{"compound": "reaction Ru(acac)2(CO)2* → Ru(acac)2(CO)* + CO* on Ru(10-11)", "system": "acac: acetylacetonate", "method": "rev-vdW-DF2", "remark": "this method missed its lab check", "activation barrier relative to the adsorbed reactant [eV]": 0.15, "apparent activation barrier, referenced to the gas-phase reactant [eV]": -4.42}
{"compound": "Ir(acac)3* -> Ir(acac)2* + acac* on Ir(111), C2H5 precoverage 3.1 per nm²", "system": "1.61 nm² cell, acac: acetylacetonate", "method": "rev-vdW-DF2", "remark": "this method missed its lab check on clean surfaces' barriers; DFT didn't follow the whole path", "activation barrier relative to the adsorbed reactant [eV]": 1.52}